Calculated properties

compound	symmetry	system	theory	result	experiment
NaBiS₂	R3̄m	without spin polarization	PBE	density 5.02 g/cc; cohesive energy 3.19 eV atom⁻¹	-
TlIr₃S₅	C2/m	-	r2SCAN+rVV10	density 9.12 g/cc; E_compound − E_competing phases 93 meV per atom; cohesive energy 4.91 eV atom⁻¹	-
Na₇Fe₆O₁₃	R3̄	-	r2SCAN+U	density 4.02 g/cc; E_compound − E_competing phases 107 meV per atom	-
(SOCl₂)₂(Cl₂)	P2₁/c	-	r2SCAN+D4	density 1.96 g/cc; E_compound − E_competing phases 15 meV per atom	-
LuAg₂Zn	Fm3̄m	-	r²SCAN	density 10.16 g/cc; cohesive energy 3.09 eV atom⁻¹; density of states at the Fermi level 0.51 per eV per atom	-
FeCl₄	P2/m	-	r2SCAN+rVV10	density 2.91 g/cc; E_compound − E_competing phases 134 meV per atom; cohesive energy 2.86 eV atom⁻¹	-
AcNi₂Sn₂	P2₁/m	without spin polarization	r²SCAN	density 9.07 g/cc; cohesive energy 4.41 eV atom⁻¹; density of states at the Fermi level 0.626 per eV per atom	-
MnPtF₆	R3̄	-	r2SCAN+U	density 5.71 g/cc; E_compound − E_competing phases -58 meV per atom	density 5.64 g/cm³ (LiSbF6 type, powder)
BaCaIrH₅	P4mm	-	r²SCAN	density 5.59 g/cc; E_compound − E_competing phases 23 meV per atom; cohesive energy 3.54 eV atom⁻¹	-
RbGdTe₄	P4/nbm	-	r2SCAN+rVV10	density 5.89 g/cc; E_compound − E_competing phases -11 meV per atom; cohesive energy 3.63 eV atom⁻¹	-
Cu2ZnSnS4	I-4	-	r²SCAN	density 4.60 g/cc; E_compound − E_competing phases 3 meV per atom; cohesive energy 3.60 eV atom⁻¹	density 4.56 g/cm³ (kesterite)
BaCoF₆	R3̄m	-	r²SCAN	density 4.76 g/cc; E_compound − E_competing phases -147 meV per atom; cohesive energy 4.38 eV atom⁻¹	-
NaPt2AlO6	C2/m	-	r2SCAN+rVV10	density 7.26 g/cc; E_compound − E_competing phases 50 meV per atom; cohesive energy 4.93 eV atom⁻¹	-
WRuSn	F4̄3m	-	r2SCAN+rVV10	density 12.00 g/cc; cohesive energy 6.04 eV atom⁻¹; density of states at the Fermi level 0.011 per eV per atom	-
LiPd	P6̄m2	-	r²SCAN	density 6.86 g/cc; cohesive energy 3.25 eV atom⁻¹; density of states at the Fermi level 0.27 per eV per atom	-
NaBiF4	P3	-	r2SCAN+rVV10	density 6.61 g/cc; E_compound − E_competing phases -24 meV per atom; cohesive energy 4.01 eV atom⁻¹	-
ordered TaW₀.₅Mo₁.₅P	Fmm2	-	PBEsol	density 12.57 g/cc; density of states at the Fermi level 0.36 per eV per atom	-
KVCl₃	P6₃/mmc	-	r²SCAN	density 2.63 g/cc; E_compound − E_competing phases -28 meV per atom; cohesive energy 3.83 eV atom⁻¹	-
KBiS2	R-3m	-	r2SCAN+rVV10	density 4.83 g/cc; E_compound − E_competing phases -74 meV per atom; cohesive energy 3.36 eV atom⁻¹	-
Si₄As₂S₁₁	Cm	-	r²SCAN	density 1.53 g/cc; E_compound − E_competing phases 33 meV per atom; cohesive energy 3.90 eV atom⁻¹	-
AgPbAuS₂	C2/c	-	r2SCAN+rVV10	density 8.13 g/cc; cohesive energy 3.55 eV atom⁻¹	-
MnZnSi₂As₄	I4̄	-	r²SCAN	density 4.49 g/cc; cohesive energy 3.44 eV atom⁻¹	-
TlLu2SCl5	P-1	-	PBE	density 4.29 g/cc; E_compound − E_competing phases -4 meV per atom; cohesive energy 4.26 eV atom⁻¹	-
MnCl₂·2H₂O	C2/m	-	r2SCAN+rVV10	density 2.39 g/cc; E_compound − E_competing phases -1 meV per atom; cohesive energy 3.63 eV atom⁻¹	density 2.259 g/cm³ (298 K, X-ray diffraction)